Calculated properties

Formula; Space group; Method; Result
WC-type MoP(0001)/hexagonal AlN(0001)A, fit 3; -; r2SCAN+rVV10; shortest distance across 2.26 Å
trigonal Ti₅Sc₂B₈C₃; P3m1; r2SCAN; bulk modulus 231 GPa
Pnma MoO3(100) on Fm-3m HgF2(110); -; r2SCAN+rVV10 with HSE06 band edges; "valence offset (film less substrate) -1.67 eV; conduction offset (film less substrate) -0.956 eV"
B1 NaI(110)/half-Heusler YPtSb(110), fit 3; -; r2SCAN+rVV10; "work of separation 1.01 J/m²; shortest distance across 3.07 Å; interface dipole -0.880 eV"